According to GAM, the (11-20) surface of SrCuBi (P63/mmc) (9.2 Å film) has a calculated min. direct gap of 0.209 eV.

At the PET-MAD-S 1.6 (machine-learned potential) level, ScGaAl (Pnma) shows a lowest zone-center optical phonon frequency (negative if imaginary) of 90.35 1/cm.

According to r2SCAN+D3(BJ), the neutral lanthanum self-interstitial in La2Ir (P-3m1) (27 atoms per supercell) has a DOS within ~0.4 eV of EF of 0.909 states/eV per atom.

At the PBEsol level, Cd substituting for Hg (site 1 of 2) in BeHg6Te7 (R3) (1 in 12) shows a calculated HOMO-LUMO energy gap ΔEHL of 0.000 eV.

At the PET-OMAD-S+D3(BJ) (machine-learned potential) level, ScBi3S6 (P21/m) (remark: without LO-TO splitting) shows an ω_max(Γ) of 323 1/cm.

At the r2SCAN+rVV10 level, La2Ni2O5 (P42/m) (remark: doubtful) shows a direction-averaged hole mass mh (harmonic mean) of 7.480 mₑ.

At the r2SCAN+rVV10 level, TiMnSe4 (C2/m) shows a volume of 21.6 Å³/atom.

At the r2SCAN+D3(BJ) level, a neutral iridium vacancy (site 3 of 4) in ZrTa3Ir4Si4 (Pm) (relative to the pure elements, supercell of 24 atoms) shows an E_f of 3.15 eV.

According to MACE-MPA-0 (machine-learned potential), TiNbMo2N4 (P-6m2) has a compression modulus of 356 GPa.

According to r2SCAN+SOC, Cs2TlMnCl6 (Fm-3m) has a net magnetization of 0.40 μB per atom.

According to PBEsol, Sn substituting for Bi (4-fold site) in LaPdBi2 (C2/m) (1 in 16) has a substitutional energy of -0.26 eV.

According to PBEsol, the (110) surface plane of MnRu5Al4 (P4/mmm) (t_film = 6.3 Å) has an average nearest-neighbor distance ⟨dNN⟩ of 2.524 Å, a slab thickness between the outermost nuclei of 4.314 Å and a smallest interatomic separation of 2.459 Å.